Simulation summary

InAgCa (space group I4/mmm, no. 139) | HSE | calculated band gap Eg 0.00 eV
Sn₄CdZn₃Sc₄ (space group Imm2, no. 44) | HSE | calculated band gap Eg 0.00 eV
Ti₃Se₂S₄ (space group C2/m, no. 12) | HSE03 (remark: doubtful) | calculated band gap Eg 0.20 eV
Mn₂La₂O₃Te₂ (space group I4/mmm, no. 139), biaxial ε∥ = -1.6%, (100) plane | TPSS | calculated band gap Eg 0.47 eV
Ga5AlAs4Sb2 (space group Pmm2) | SCAN0 | calculated band gap Eg 1.53 eV
TiZrHfS₆ (space group Cm, no. 8) | HSE06+D3(BJ) | calculated band gap Eg 1.02 eV
Al₄P₃As (space group Amm2, no. 38), biaxial ε∥ = -3%, (010) plane | WC | calculated band gap Eg 0.82 eV
InGaSTe (space group Pm), -1% biaxial strain in the (001) plane | HSE | calculated band gap Eg 1.24 eV